Rb3ClF2 in Immm / r2SCAN+rVV10 / electron effective mass m_e* along the a direction 0.46 m_e / m_e*[010] 0.47 m_e / m_e* along c 0.56 m_e
CH₇NO in Pbca, No. 61 / r2SCAN+rVV10 / electron effective mass m_e* along the a direction 0.62 m_e / m_e* along c 0.67 m_e / m_e*[010] 2.9 m_e
CuZnCl4 in P-1 / r2SCAN+rVV10 / conduction-band effective mass at 16° from [11̄1] 4.8 m_e / conduction-band effective mass at 32° from [111] 7.2 m_e
Fr₂AuOH in P2₁/m, No. 11 / r2SCAN+rVV10 / effective electron mass at 9° to the a direction 0.32 m_e / m_e*[010] 0.58 m_e / electron effective mass at 9° from the normal to the ab plane 1.6 m_e
CaCd(OH)₂Cl₂ in P3m1, No. 156 / r2SCAN+rVV10 / conduction-band effective mass parallel to the ab plane 0.42 m_e / m_e* along c 0.71 m_e
Li5YO4 in P2/m / DFT (r2SCAN) / m_e*[010] 0.48 m_e / conduction-band effective mass at 4° from [101̄] 1.8 m_e / conduction-band effective mass at 6° from [101] 3.5 m_e
HgFeF₆ in P1̄, No. 2 / r2SCAN+U / conduction-band effective mass at 8° from [111̄] 1.7 m_e / conduction-band effective mass at 16° from [11̄1̄] 2.6 m_e / conduction-band effective mass at 9° from [11̄1] 27 m_e
NaV(NH₃)O₃ in P6₃, No. 173 / DFT (r2SCAN) / conduction-band effective mass parallel to the ab plane 27 m_e / m_e* along c 36 m_e
CsCuO2 in Cmcm / DFT (r2SCAN) / m_e* along c 0.82 m_e / electron effective mass m_e* along the a direction 9.1 m_e / m_e*[010] 46 m_e
ScPSe₃S in P1̄, No. 2 / r2SCAN+rVV10 / electron effective mass m_e* (20° off the b-axis) 0.66 m_e / effective electron mass at 22° to the a* axis 0.69 m_e / electron effective mass at 11° from the normal to the ab plane 4.4 m_e
Tl₂Ni₃Se₄ in Fmmm, No. 69 / DFT (r2SCAN) / m_e* along c 0.30 m_e / electron effective mass m_e* along the a direction 0.45 m_e / m_e*[010] 0.93 m_e
BaCuO₂ in Cmcm, No. 63 / DFT (r2SCAN) / m_e* along c 0.99 m_e
Na2LiIrO4 in P2/m / DFT (r2SCAN) / m_e*[010] 4.7 m_e / conduction-band effective mass at 7° from [101] 11 m_e / conduction-band effective mass at 3° from [101̄] 30 m_e
Cs₂Sr(SeO₃)₂ in R3̄m, No. 166 / DFT (r2SCAN) / conduction-band effective mass parallel to the ab plane 1.6 m_e / m_e* along c 4.3 m_e
TlNbOCl₄ in C2, No. 5 / r2SCAN+rVV10 / m_e* along c 0.64 m_e / m_e*[010] 1.6 m_e
Li₂Ti₂CoRhSn₂ in P4̄m2, No. 115 / DFT (r2SCAN) / conduction-band effective mass parallel to the ab plane 4.4 m_e / m_e* along c 2.3 m_e